Task: estimate the PBE0-D3(BJ) on r²SCAN+rVV10 geometries result for one H2 molecule in LaAlO3 glass (lowest-energy site in one cell, centered 2.34 Å from the nearest atom of the pristine glass, shortest contact H–O 2.10 Å) (remark: not checked against measurements; a learned potential made the glass).
Answer: insertion energy (from the gas phase, negative when bound) -0.04 eV

Task: estimate the PBEsol on HSE06 geometries result for Ir_In in c-diindium trioxide (charge +1, spin 1/2, on the In site with 6 O at a mean 2.18 Å, about Ci symmetry, nucleus: Ir with 6 O at 2.00 to 2.06 Å, part of the defect and with the most spin).
Answer: Voronoi atomic spin population ρ 0.617 electrons

Q: What does ωB97M-V//r²SCAN+rVV10 give for the ligand transfer F* + Htfac → tfac* + HF (tfac = trifluoroacetylacetonate), which hands tfac to a top Si atom (originally bonded to 3 O and 1 F) on α-cristobalite SiO2(101) with 4.9 × 10¹⁴ F atoms per cm² (1.63 nm² slab cell) (remark: r2SCAN+rVV10 missed its lab check on barriers; the product has a lower form)?
A: The overall barrier including desorption (largest rise from any state to a later one) is 1.36 eV.

Task: estimate the HSE06 on r²SCAN geometries result for an O atom (bonded to 3 In; 3.02 Å from the defect) at interstitial H (charge -1; as a hydroxyl; nearest metals In at 2.4 Å, In at 2.7 Å, In at 2.7 Å, In at 3.3 Å and In at 3.4 Å) in amorphous In-Zn-O with In:Zn = 2:1 (remark: such values missed their lab check; a learned potential made the glass; it may ionize in a larger cell; metals trap two of the electrons, and in HSE06 such forms are almost never as stable as charge +1).
Answer: ¹⁷O QCC (C_Q) -2.19 MHz